First-principles data

When Mo6AgS8 Chevrel phase (uniaxial strain ε = +1.5% along [1-100]) is calculated with GFN1-xTB (tight binding) (remark: doubtful: the cells may differ in a second way, such as a distortion that only some of them made, so their differences needn't come from the stated change), the cell volume per atom is 19.1 Å³/atom.